- Y3Au2Al3 in P-62m: r2SCAN meta-GGA mean Bader basin volume (Y) 15.9 Å³, mean Bader basin volume (Au) 30.2 Å³, mean Bader basin volume (Al) 23.8 Å³
- YHfPd2 in R-3m: r2SCAN meta-GGA width of hyperbolic range 0.00 eV, mean interband ε2 from 800 to 2500 nm 33
- La2PbSe in I41/amd: r2SCAN+rVV10 volume 32 Å³/atom
- Y6SnS5 in C2/m: r2SCAN meta-GGA elastic constant (C44) 71.0 GPa, elastic constant (C55) 72.2 GPa, elastic constant (C66) 53.0 GPa, elastic constant (C15) -27.3 GPa, elastic constant (C25) 26.2 GPa, elastic constant (C35) 0.2 GPa
- La4Ag3Si in P4/mmm: r2SCAN meta-GGA states at the Fermi level per eV per atom of its element (La 5d) 1.02, states at the Fermi level per eV per atom of its element (La 4f) 0.11, states at the Fermi level per eV per atom of its element (Ag 4d) 0.068, states at the Fermi level per eV per atom of its element (Si 3p) 0.35
- TiSbS2 in R-3m: r2SCAN meta-GGA interband ε2 (3 eV) 6.0, interband ε2 (5 eV) 7.2
- ScAuGa2 in P4/mmm: r2SCAN meta-GGA shear modulus 49.1 GPa, Young's modulus 127 GPa, Poisson ratio 0.29, density 9.14 g/cm³, hydrostatic bulk modulus 103 GPa, universal anisotropy index 0.07
- Ti2Te3Se in Pm: r2SCAN+rVV10 field gradient Vzz (Se) 2.47 ×10²¹ V/m², field gradient's asymmetry (Se) 0.58
- Y2Ru4Ge3P in P4mm: r2SCAN meta-GGA colour CIELAB (L*) 72, colour CIELAB (a*) -3, colour CIELAB (b*) 6, colour CIELAB (C*) 7
- La2MgZn4Ge3 in P-4m2: r2SCAN meta-GGA absorption of a small sphere in water (400 to 700 nm) 11 μm²/μm³, absorption of a small sphere in water (700 to 1350 nm) 5.0 μm²/μm³
- Ni4IrPd3 in I4/mmm: r2SCAN meta-GGA colour CIELAB (L*) 87, colour CIELAB (a*) 1, colour CIELAB (b*) 4, colour CIELAB (C*) 4
- MgHfPt2 in Fm-3m: r2SCAN meta-GGA nearest neighbours (Hf–Pt) 2.81 Å, nearest neighbours (Mg–Pt) 2.81 Å
- Mg6Pd7Al16 in Fm-3m: r2SCAN meta-GGA field gradient Vzz (Mg) 0.93 ×10²¹ V/m², field gradient's asymmetry (Mg) 0.00, quadrupole coupling size (Mg) 4.48 MHz, highest NQR line (Mg) 1.34 MHz
- La2IrPdAg in P4/nmm, 193Ir nuclear gamma resonance (NGR) spectrum: r2SCAN meta-GGA isomer shift against Ir metal (Ir) 3.58 mm/s
- Pd5AlTe in P4/mmm: r2SCAN meta-GGA states at the Fermi level per eV per atom of its element (Pd 4d) 0.35, states at the Fermi level per eV per atom of its element (Al 3p) 0.41, states at the Fermi level per eV per atom of its element (Te 5s) 0.096, states at the Fermi level per eV per atom of its element (Te 5p) 0.58
- Mg3Pd in Pnma: r2SCAN meta-GGA interband ε2 (3 eV) 3.6, interband ε2 (5 eV) 2.6